Computed values

We ran r2SCAN+U on cubic LiFeIn4O8 [No. 216] and found that its largest atomic moment is 3.91 μB, its magnetisation is 0.00 T and its lead of parallel spins over the best other order is -16.8 meV per magnetic atom.